Mg7Zn5 in C2/m was studied in r2SCAN meta-GGA, where its lightness in the CIE L*a*b* color space equals 94, its color coordinate a* equals 0.00, its CIELAB b* equals 0.00 and its chroma C* equals 0.00.
paraelectric hexagonal YGaO3 was studied in r2SCAN shifted to the HSE06 gap, where its threshold energy for direct absorption of 1 per micrometer equals 4.81 eV, its calculated absorption onset energy minus bandgap equals 0.43 eV, its threshold energy for direct absorption of 10 per micrometer equals 5.70 eV, its linear absorption coefficient (direct transitions, 589 nm) equals 0.00 per μm and its η_max of an ideal 0.5 μm thick solar cell (direct transitions only) equals 0.0 %.
Within r2SCAN meta-GGA, ScAgAu2 in Pmmn is found to have a ħω_p (intraband, unscreened) of 5.40 eV, a lowest principal unscreened plasma frequency of 4.51 eV, a lowest plasmon excitation energy of 10.02 eV, a −Re(ε)/Im(ε) at a wavelength of 633 nm of 0.53, an absorptance averaged over the solar spectrum in the opaque limit of 36 % and a light transmittance τv of a 10 nm layer of 38 %.
Within r2SCAN meta-GGA, Ca4Pd2N in I4/mmm is found to have a formation energy from the elements of -0.66 eV/atom.
Within r2SCAN meta-GGA, BaCu9Si4 in I4/mcm is found to have an ε2 at 0.5 eV excluding the intraband (Drude) term of 41, an ε2 at 0.75 eV excluding the intraband (Drude) term of 47, an ε2 at 1 eV excluding the intraband (Drude) term of 47, an ε2 at 1.25 eV excluding the intraband (Drude) term of 34, an ε2 at 1.5 eV excluding the intraband (Drude) term of 27 and an ε2 at 2 eV excluding the intraband (Drude) term of 25.
Within r2SCAN+rVV10, K3Y2SbTe6 in C2/m is found to have an average K Bader charge of 0.79 e, an average Y Bader charge of 1.88 e, an average Sb Bader charge of 0.77 e and an average Te Bader charge of -1.15 e.
Pd2SbTe2 in P6_3/mmc was studied in HSE06 hybrid DFT, where its calculated band gap including spin-orbit coupling equals 0.00 eV.
ScIr2Zn in P4/mmm was studied in r2SCAN meta-GGA, where its ε2 at 3 eV excluding the intraband (Drude) term equals 19 and its ε2 at 5 eV excluding the intraband (Drude) term equals 11.